Calculations on Au3Na2KSbP (R3m) with r²SCAN yield a softest optical mode frequency at q = 0 (negative if unstable) of 32.88 cm-1.

Calculations on Ag2CdSiSe2Te2 (C2) with PBEsol0 yield a Hill shear modulus of 16.48 GPa, a VRH Young's modulus of 44.71 GPa, a frequency of the highest optical mode at Γ in the computed cell of 413.1 cm-1, a VRH Poisson's ratio of 0.356, a polycrystalline longitudinal sound velocity of 3.563 km s⁻¹ and a polycrystalline transverse sound velocity of 1.684 km s⁻¹.

With PBEsol, we obtain for SrLaRh2N2 (P-4m2) a N(E) within ~0.2 eV of EF of 0.349 states/eV per atom, a Hill shear modulus of 49.72 GPa, a VRH Young's modulus of 131.2 GPa, a C11 of 327.1 GPa, a C12 of 70.69 GPa and a C13 of 61.56 GPa.

With PBEsol, we obtain for Zr2Hf2C (P-3m1) a (ρλ)_ab of 14.70 10⁻¹⁶ Ω m², a ρ0λ along c of 22.63 10⁻¹⁶ Ω m², a VRH Poisson's ratio of 0.279, a polycrystalline longitudinal sound velocity of 4.570 km s⁻¹, a polycrystalline transverse sound velocity of 2.529 km s⁻¹ and a θD from the mean sound velocity of 316.8 K.